First-principles data

[r²SCAN+D3(BJ)] ordered GeSSe0.5Te0.5 (space group Pm, #6), (100)-plane biaxial strain: +1%: distance from germanium to the furthest atom in its first coordination sphere = 2.886 angstrom, out-of-plane strain normal to (100) = -0.626 %
[PET-OMat-S (machine-learned potential)] GaB4As3PSb (space group P1, #1): V/N = 16.0 A^3/atom
[DFT (PBEsol)] TaNbMo2 (space group Pmmm), -2% biaxial strain in the (010) plane: V/N = 16.0 A^3/atom
[DFT (PBEsol)] Ti2Ta2CoAl7 (space group Imm2, #44), (001)-plane biaxial strain: -0.5%: net spin moment = 0.04 Bohr magnetons per atom
[HSE06 hybrid DFT] CuGaO2 (copper gallium oxide) (space group Pna21, #33): distance from copper to the furthest atom in its first coordination sphere = 2.345 angstrom
[HSE06+D3(BJ)] Mo2TaVSe8 (space group Pmm2, #25) (remark: doubtful): formation energy = -0.79 eV atom⁻¹
[r²SCAN-L] K4PtP2 (space group R-3m): theoretical bandgap = 0.00 eV
[r2SCAN meta-GGA] Ca2CuFeO3Se (space group P4/nmm): net spin moment = 0.59 Bohr magnetons per atom